Calculations on orthorhombic C4CrMo2W (space group No. 25) (Pmm2-ordered, unlike-pair fraction 67%) with DFT-LDA (remark: doubtful: it includes the strain energy of another functional's geometry) yield an energy relative to the Pmm2 order with 44% unlike pairs of 6.900 meV/atom.